Calculated properties

Within r2SCAN+rVV10, a C atom (bonded to 2 N and C) of gaseous N,N'-dimethylacetamidine (HMe-amd) (one molecule in free space) is found to have a length of the shortest carbon–nitrogen bond of 1.28 Å, a longest C–N bond of 1.37 Å and a bonded C–C distance of 1.50 Å.